{"formula": "ZnMoN2(11-20) surface", "sg": "No. 194", "case": "5.8 Å thick film", "xc": "r2SCAN", "electron affinity [eV]": 3.8}
{"formula": "Mn2FeCo(11-20) surface", "sg": "No. 160", "case": "6.1 Å thick film", "xc": "PBEsol", "remark": "doubtful: the cells may be in different spin or electronic states, so their differences needn't come from the stated change", "density of states within about 0.2 eV of the Fermi level [states/eV per atom]": 1.265, "spin polarisation near the Fermi level [%]": -4.46}
{"formula": "Zr2O", "sg": "P42/mnm", "case": "(001) surface, 9.8 Å film", "xc": "HSE12s", "remark": "doubtful: it includes the strain energy of another functional's geometry", "surface energy [J/m²]": 1.9}
{"formula": "Ca4AgAu2Bi", "sg": "No. 166", "xc": "HSE06", "formation energy [eV per atom]": -0.7}
{"formula": "ScCoSn4", "sg": "Fmmm", "case": "Rh substituting for Co, 1 in 4", "xc": "SevenNet-0 (machine-learned potential)", "substitution energy [eV]": -1.2}
{"formula": "Ni3Cu(110) surface", "sg": "No. 123", "case": "5.2 Å thick film", "xc": "vdW-DF-cx", "density of states within about 0.2 eV of the Fermi level [states/eV per atom]": 1.637, "spin polarisation near the Fermi level [%]": -76.64, "largest spin moment on one atom [μB]": 0.736}
{"formula": "V2CrS6", "sg": "No. 12", "case": "freestanding sheet, 2-layer", "xc": "HSE06+D3(BJ)", "remark": "doubtful: the cells may differ in a second way, such as a distortion that only some of them made, so their differences needn't come from the stated change", "largest spin moment on one atom [μB]": 2.745}
{"formula": "SrCuO2", "sg": "No. 63", "case": "sulfur atom occupying an oxygen lattice site (SO) (3-fold site), 1 of 16 replaced", "xc": "HSE06", "remark": "doubtful: it includes the strain energy of another functional's geometry", "substitution energy [eV]": 1.9}